AlH2I* → AlHI* + H* on Al/Ni-terminated NiAl(110); optB88-vdW//rev-vdW-DF2 (remark: the same calculation in rev-vdW-DF2 missed its lab check); activation energy (Ea) relative to the adsorbed reactant state 0.11 eV; ETS − E(gas-phase reactant) -1.90 eV
the reaction CH3C(O)2CHC(CH3)O* → CH3C(CH)O* + CH3C(O)O* on Mo(321); r2SCAN+rVV10//rev-vdW-DF2 (remark: the same calculation in rev-vdW-DF2 missed its lab check); activation energy (Ea) relative to the adsorbed reactant state 0.47 eV
scission of surface-bound CCNH2 into surface-bound CNH2 and a carbon adatom on Co(0001); r2SCAN+rVV10//rev-vdW-DF2 (remark: the same calculation in rev-vdW-DF2 missed its lab check); activation energy (Ea) relative to the adsorbed reactant state 1.37 eV
bromine transfer from adsorbed SiBr3N(CH3)2 to the Si-terminated (10-11) surface of hexagonal MoSi2 to form adsorbed SiBr2N(CH3)2; optB88-vdW//rev-vdW-DF2 (remark: the same calculation in rev-vdW-DF2 missed its lab check; the saddle is mainly another motion than the bond's breaking); activation energy (Ea) relative to the adsorbed reactant state 0.70 eV; ETS − E(gas-phase reactant) -0.17 eV
reaction Ru(tmm)(CO)2* → Ru(tmm)(CO)* + CO* on Ru(10-11), tmm: trimethylenemethane; RPBE//rev-vdW-DF2; activation energy (Ea) relative to the adsorbed reactant state 0.05 eV
elementary step C2H2* + * → CHC* + H* on NbSi2(10-12) with Si termination; r2SCAN+rVV10//rev-vdW-DF2 (remark: the same calculation in rev-vdW-DF2 missed its lab check); activation energy (Ea) relative to the adsorbed reactant state 1.09 eV; ETS − E(gas-phase reactant) -1.87 eV
elementary step CH2CHCH2* → CH2CHCH* + H* on the Ni-terminated (100) surface of δ-Ni2Si (axes b < a < c); optB88-vdW//rev-vdW-DF2 (remark: the same calculation in rev-vdW-DF2 missed its lab check); activation energy (Ea) relative to the adsorbed reactant state 0.98 eV
decomposition of adsorbed C5H5 to adsorbed cyclo[CCHCHCHCH] and adsorbed H over Al/Co-terminated CoAl(110); optB88-vdW//rev-vdW-DF2 (remark: the same calculation in rev-vdW-DF2 missed its lab check); activation energy (Ea) relative to the adsorbed reactant state 0.74 eV